La2ScTiO6 [P4/mmm, #123] by DFT-PBE → enthalpy of formation -3.26 eV per atom
K2LiFeH6 [P4/mmm, #123] by AM05 → enthalpy of formation 0.03 eV per atom
YSc2In3N6 [Imm2] by DFT-PBEsol → enthalpy of formation -0.86 eV per atom
Fe2CoPtB4 [Pm, #6] by DFT-PBEsol → enthalpy of formation -0.31 eV per atom
Zn4SiGe3N8 [P1, #1] by DFT-PBEsol (remark: doubtful: it includes the strain energy of another functional's geometry) → enthalpy of formation -0.49 eV per atom
As4SeS [P-3m1, #164] by PBE+D3(BJ) (remark: doubtful: it relaxed to a cell whose proportions differ from the given one's by over 8%) → enthalpy of formation -0.05 eV per atom
η2-AlCu [C2/m], started as C2/m by DFT-PBE → enthalpy of formation -0.22 eV per atom [measured: formation enthalpy -9.8 kcal/mol (298 K)]
SnGe [P63mc, #186] by DFT-r2SCAN → enthalpy of formation 0.05 eV per atom
Ti2V2Si3Ge [Pm, #6] by DFT-r2SCAN → enthalpy of formation -0.53 eV per atom
Ga4Se3S [P3m1] by PBE+D3(BJ) → enthalpy of formation -0.60 eV per atom
Ge3SiC [R3m, #160] by DFT-PBEsol → enthalpy of formation 0.46 eV per atom
Ba2TiSnO6 [P4/mmm, #123] by DFT-PBE → enthalpy of formation -2.63 eV per atom